r2SCAN gives the (112̄0) facet of hexagonal TaNb₃C₂N₂ [P6̄m2, no. 187] (6.0 Å thick) a surface energy γ of 3.0 J m⁻². r2SCAN predicts that Rb substituting for Ba in K2BaBiH [P2/m] (1 in 6) has a lattice parameter a of 5.306 Å, a lattice parameter b of 5.311 Å, a lattice constant c of 5.803 Å, an avg. dopant–NN distance (2 neighbors) of 3.125 Å and a volume change per atom of 0.833 %. PBEsol predicts that cadmium substituting for indium (12-fold site) in tetragonal La-Mn-In compound LaMnIn₅ [P4/mmm, no. 123] (1-in-20 replacement) has an energy of substitution of 0.2 eV. LDA gives iridium substituting for magnesium in wurtzite magnesium telluride (doped with 4.17% iridium) a net μ_spin per cell of 3 Bohr magnetons and a maximum atom-resolved spin moment of 1.704 Bohr magnetons. MVS gives a neutral cobalt vacancy in tetragonal Cr-Co-Al compound CrCoAl₅ [P4/mmm, no. 123] (28 atoms/cell) a DOS near E_F (about ±0.4 eV) of 0.322 states/eV per atom, a spin polarization ratio near the Fermi energy of -3.62 %, a net μ_spin per cell of 13.77 Bohr magnetons and a maximum atom-resolved spin moment of 3.326 Bohr magnetons. r2SCAN+SOC predicts that tetragonal SrMg₂PtGe (strontium magnesium platinum germanide) [I4mm, no. 107] (remark: doubtful: it includes the strain energy of another functional's geometry) has an E_form of -0.7 eV atom⁻¹. AM05 predicts that a (010)-oriented film of Mg₂ZnSi (magnesium zinc silicide) (roughly 8 angstroms thick, using the ordered phase's crystallographic axes, outermost magnesium atoms replaced by calcium) has a work function of 2.5 eV. PBEsol gives a neutral O interstitial in AgInGeO4 [I-4] (28-atom cell, from the pure elements) a formation energy E_f of 0.9 eV. PBEsol gives the (110) facet of tetragonal Mg-Sc-Hf compound Mg₃Sc₄Hf [P4/mmm, no. 123] (6.8 Å thick) a DOS near E_F (about ±0.2 eV) of 1.537 states/eV per atom. PBEsol predicts that monoclinic InHBr [C2/m, no. 12] has a lattice parameter a of 17.65 Å, a lattice parameter b of 4.372 Å, a lattice constant c of 4.634 Å, a D_calc of 3.766 g/cc, a mean NN distance of 2.234 Å and a conventional unit cell angle β of 105.2 degrees. r2SCAN predicts that the (110) facet of tetragonal Y-Au-Al compound Y₅Au₄Al [P4/mmm, no. 123] (10.1 Å thick) has a surface energy γ of 1.1 J m⁻². HSE06 gives orthorhombic Hf₃Ni₄As₄ (hafnium nickel arsenide) [Fmm2, no. 42] a calculated width of the largest electronic gap close to E_F of 0.760 eV and a calculated energy gap between occupied and unoccupied states of 0.760 eV.